DFT results

optPBE-vdW predicts that yttrium on the tantalum site in rock-salt TaC (1/16 substitution) (remark: doubtful: it includes the strain energy of another functional's geometry) has a substitution energy E_sub of 0.5 eV.
DFT-HSE06 gives a neutral oxygen vacancy (site 4 of 8) in Ti3SiO8 (Pm) (24 atoms per supercell, pure elements as reference) (remark: doubtful: it includes the strain energy of another functional's geometry) a defect formation enthalpy ΔH_f of 4.1 eV.
SevenNet-l3i5 (machine-learned potential) predicts that a (100)-oriented surface of LaSc2Al2 (P4/mbm) (8.5 Å thick film) has a specific surface energy of 1.2 J m-2.
AM05 gives W substituting for Ti (4-fold site) in ZrTi2NiSi4 (Pm) (25% W) a N(E) within ~0.4 eV of E_F of 0.521 states/eV per atom.